First-principles data

When the reaction Ru(tmm)(CO)3 → Ru(tmm)(CO)2* + CO* (Ru(tmm)(CO)3 = tricarbonyl(trimethylenemethane)ruthenium) at a full inhibitor layer of (dimethylamino)dimethyl(octyl)silane (bound by SiMe2(nOct)(NMe2) → SiC12H28N* + ½ H2; 1.9 per nm²) on bare Ru(0001) surface (1.57 nm² supercell) is calculated with optB88-vdW//r²SCAN+rVV10 (remark: not checked against measurements; the top may be a constrained point on the way into the layer), the saddle-point energy relative to the isolated reactants is -0.62 eV and the ΔE_TS = E_TS(with inhibitor) − E_TS(without inhibitor), best site on each surface is 2.53 eV.
We ran ωB97M-V//r²SCAN+rVV10 on the reaction O-H* + InMe3 → O-InMe2* + CH4 (InMe3 = trimethylindium) at a full inhibitor layer of butanethiol (bound by BuSH + OH* → C4H9S* + H2O; 3.3 per nm²), less one molecule per cell, on amorphous HfO₂ with 6.7 OH per 100 Å² of surface (1.19 nm² supercell) (remark: not checked against measurements; one patch of a glass that a learned potential made) and found that its saddle-point energy relative to the isolated reactants is -0.14 eV, its surface reaction barrier starting from the adsorbed state is 0.97 eV, its ΔE_TS = E_TS(with inhibitor) − E_TS(without inhibitor), best site on each surface is 0.45 eV, its ΔE_r for forming the adsorbed products from the non-interacting reactants is -1.87 eV and its reaction energy from the separated reactants to the separated products is -1.68 eV.
When MoF6 adsorbed on a full inhibitor layer of butanethiol (bound by BuSH → C4H9S* + ½ H2; 5.9 per nm²), less one molecule per cell, on bare Mo(110) surface (1.54 nm² supercell) is calculated with r²SCAN+rVV10 (remark: not checked against measurements), the energy of molecular adsorption, with negative values meaning bound is -2.47 eV.
When the reaction [C4H9S]* + Ru(acac)2(CO)2 → [C4H9S]Ru(acac)2(CO)* + CO (Ru(acac)2(CO)2 = bis(acetylacetonato)dicarbonylruthenium) at a full inhibitor layer of butanethiol (bound by BuSH → C4H9S* + ½ H2; 5.6 per nm²) on bare TiN(100) (1.78 nm² cell, gas at 10 Pa) is calculated with transition-state theory on r²SCAN+rVV10 (remark: not checked against measurements; from a constrained structure, not a true saddle; the reference layer relaxed to a lower form; with estimated vibrations), the log10 of the prefactor of the reaction from the adsorbed state in s⁻¹ at 250 °C is 9.7 and the decadic logarithm of the rate coefficient in s⁻¹ for reaction out of the adsorbed state at 250 °C is -51.2.